DFT results

WAlO4 (space group C2/m), -0.5% biaxial strain in the (010) plane
functional: HSE
longest distance from W to its first shell of neighbours: 2.021 Å
strain normal to the (010) plane: 0.326 %

CoW (space group Pmma), +1.5% biaxial strain in the (001) plane
functional: r²SCAN
longest distance from W to its first shell of neighbours: 2.748 Å
strain normal to the (001) plane: -1.101 %

NiIrW2 (space group Pmm2), +3% uniaxial strain along [100]
functional: r²SCAN
longest distance from W to its first shell of neighbours: 2.816 Å
mean transverse strain: -0.756 %

W2SeS2Te (space group Cm), -0.5% uniaxial strain along [001]
functional: r²SCAN+rVV10
longest distance from W to its first shell of neighbours: 2.713 Å
mean transverse strain: 0.071 %

WSnCu6Se4S4 (space group Imm2), +0.8% biaxial strain in the (010) plane
functional: HSE
longest distance from W to its first shell of neighbours: 2.855 Å
strain normal to the (010) plane: -0.670 %

Rh5W3 (space group Amm2), at 6 GPa
functional: r²SCAN
longest distance from W to its first shell of neighbours: 2.788 Å
change in volume: -1.837 %

Mo4W3Ta (space group Pmmm), -1.5% biaxial strain in the (100) plane
functional: r²SCAN
longest distance from W to its first shell of neighbours: 2.738 Å
strain normal to the (100) plane: 0.969 %